First-principles data

With r2SCAN+rVV10, we obtain for the etch step (*O)3Si(NH2) + HF(g) → (*O)3SiF + NH3(g) (HF replacing NH2) on α-cristobalite SiO<sub>2</sub>(101) with 4.9 NH<sub>2</sub> per nm² (simulation box with 1.63 nm² in-plane area) (remark: the surface is metastable, as it has a lower form) a new Si-F bond length in the product of 1.59 Å.
With r2SCAN+rVV10, we obtain for the etch step (*N)2(*NH)SiCl + HF(g) + NH3(g) → (*N)(*NH)SiClF + *NH + NH3(g) (HF breaking the Si-N back bond (to *N), with NH3 as the proton's relay) on (0001) surface of β-Si<sub>3</sub>N<sub>4</sub> terminated by Cl (6.0 nm⁻²) and NH (6.0 nm⁻²) (simulation box with 1.50 nm² in-plane area) a new Si-F bond length in the product of 1.59 Å and a new N-H bond length in the product of 1.02 Å.